| Compound | Space group | Case | Functional | Remark | Result |
|---|---|---|---|---|---|
| amorphous InGaZnO4 | - | O atom (bonded to 3 Ga; 3.67 Å from the defect) at an O vacancy holding one H (charge +1; as H on metal; the missing O was bonded to 1 In and 2 Ga; nearest metals Ga at 1.9 Å, Ga at 2.1 Å, In at 2.3 Å, Zn at 2.8 Å and Zn at 3.1 Å) | LAK on r²SCAN geometries | such values missed their lab check; a learned potential made the glass; includes a lasting rearrangement of the glass | electric quadrupole coupling constant C_Q of the O-17 nucleus 4.83 MHz |
| the aqueous half-reaction [MoF5(OH)]⁻ + H⁺ + e⁻ ⇌ [MoF5(H2O)]⁻ | - | - | ωB97M-V/C-PCM//B3LYP-D4 with no outer waters | the same calculation in ωB97M-V/SMD missed its lab check | standard reduction potential E° versus the standard hydrogen electrode 0.56 V |
| BHCl2(a) → BCl2(a) + H(a) on the Cu(111) facet | - | - | rev-vdW-DF2 | this method missed its lab check | transition-state energy relative to the adsorbed reactant 0.57 eV; transition-state energy relative to the gas-phase reactant -0.10 eV |
| adsorbate-free Ru(0001) | - | surface Ru atom (bonded to 9 Ru, and to Cl of the adsorbate; level with the adsorbate-free surface's top heavy atom; one of 6 alike) beside intact adsorbed ZrCl4, areal coverage of 0.99 per square nanometer | PBEsol ΔSCF on r²SCAN+rVV10 geometries | its lab check passed, but had no case like this | E_B(Ru 3d5/2) (E_F = 0, calibrated to one experimental line) 279.72 eV; Ru 3d5/2 binding energy shift relative to the substrate peak -0.27 eV |
| a-Al2O3 on a-SiO2 | - | O atom (bonded to 3 Al at 1.76 to 1.92 Å; 2.5 Å from the defect's centre; 3.7 Å into the amorphous Al2O3 from the interface) at interstitial H (charge -1; 5.4 Å into the amorphous Al2O3 from the interface) in a stack | r²SCAN ΔSCF on HSE06 geometries | atoms' shifts narrowly missed their lab check; one small model of the interface; includes a wider rearrangement of the stack; atoms move off their sites | O 1s CLS vs. the same atom with the defect absent -1.39 eV |
| bixbyite In2O3 | Ia-3 | H on O's site, charge +1, no free-carrier scattering, 1e20 defects/cm³ | r²SCAN + T-matrix and Boltzmann transport | this method missed its lab check on dopants that give free carriers; rough, as an atom is too loosely held to be harmonic | mean phonon-defect scattering rate at 0.5 THz (mass perturbation only) 0.00026 ns⁻¹; mean phonon-defect scattering rate at 1 THz (mass perturbation only) 0.0039 ns⁻¹; mean phonon-defect scattering rate at 1.5 THz (mass perturbation only) 0.018 ns⁻¹; mean phonon-defect scattering rate at 2 THz (mass perturbation only) 0.055 ns⁻¹; mean phonon-defect scattering rate at 3 THz (mass perturbation only) 0.19 ns⁻¹; mean phonon-defect scattering rate at 4 THz (mass perturbation only) 0.22 ns⁻¹ |
| GaMe3 adsorbed on dried amorphous SiO2, with strained, exposed Si and 1.4 free OH per nm² | - | 0.69 intact molecules per nm² | r²SCAN+rVV10 | this method missed its lab check; one small patch, and a learned potential made the glass; the surface is metastable, as it has a lower form; at best metastable, as a reacted form is lower in r2SCAN+rVV10 | electronic adsorption energy ΔE_ads, exothermic negative -0.75 eV |
| NH2 on Si(100)(2×1) with a single OH and a single H on each dimer, the OH groups aligned on one side of the row | - | 0.85 intact molecules per nm² | r²SCAN+rVV10 | not checked against measurements; a self-trapped state could be lower; the gap nearly closes, so it's sensitive to the cell and method; at best metastable, as a reacted form is lower in r2SCAN+rVV10; a bond of the surface opens | electronic adsorption energy ΔE_ads, exothermic negative -2.02 eV |